Computed values

Task: estimate the DFT (r2SCAN) result for LuAuSn in F-43m.
Answer: ΔE$_f$ -0.88 eV per atom

Q: What does hybrid DFT (HSE06) give for CuPt-ordered GaInP$_2$?
A: The ΔE$_f$ is -0.39 eV per atom.

Task: estimate the DFT (r2SCAN) result for RuTcTi$_2$ in P4/mmm.
Answer: ΔE$_f$ -0.69 eV per atom

Task: estimate the r2SCAN+D4 result for Sc$_2$O$_2$ICl in P4mm.
Answer: ΔE$_f$ -3.01 eV per atom

Task: estimate the DFT (r2SCAN) result for Ba3Ir2B2 in I4/mcm.
Answer: ΔE$_f$ -0.32 eV per atom

Task: estimate the DFT (PBEsol) result for NaBO$_2$ in R$\bar{3}$c.
Answer: ΔE$_f$ -2.29 eV per atom
Experiment gives it a formation enthalpy of -975.7 kJ/mol (298 K).

Task: estimate the DFT (r2SCAN) result for AlInSiO$_4$ in Pna2$_1$.
Answer: ΔE$_f$ -2.67 eV per atom

Q: What does DFT (r2SCAN) give for LiYW2O8 in I-4?
A: The ΔE$_f$ is -2.73 eV per atom.